Calculated properties

1. triclinic Ga6P3Sb2As [P1], As_Sb^0 center, 48-atom cell, μi = μi(pure element): r²SCAN+D3(BJ) (remark: doubtful: it includes the strain energy of another functional's geometry) defect formation enthalpy ΔHf -0.62 eV
2. SnSiO4 [P21], Ta substituting for Sn, 1 in 4: DFT-PBEsol total magnetization of the cell 0.925 Bohr magnetons, maximum atom-resolved spin moment 0.254 Bohr magnetons
3. tetragonal tribarium silicate (Ba3SiO5) [I4/mcm], Sb_Si center, substituted fraction x = 1/4: HSEsol calculated gap between the highest occupied and lowest unoccupied levels 1.786 eV, total magnetization of the cell 1 Bohr magnetons, maximum atom-resolved spin moment 0.246 Bohr magnetons
4. scheelite-type lead(II) tungstate(001), 14.9 Å slab: DFT-PBEsol conduction band minimum below the vacuum level 4.04 eV